DFT results

| compound | system | method | remark | energy of mixing from Al2TeSe and Ga2TeSe as such sheets [meV/atom] |
|---|---|---|---|---|
| Al4Ga2Te3Se3 | isolated sheet | LDA | doubtful: the cell and its end members may not have kept one structure | -9.786 |